First-principles data

PtCo2Ti3 (P4/mmm) / r2SCAN / ε_2^inter(0.5 eV) 55 / ε_2^inter(0.75 eV) 38 / ε_2^inter(1 eV) 24 / ε_2^inter(1.25 eV) 19 / ε_2^inter(1.5 eV) 15 / ε_2^inter(2 eV) 17